Ru substitutional at the Se site of freestanding single-layer 2H-MoSe2 by rev-vdW-DF2 => q at EF = E_VBM + Eg/2 0.00 e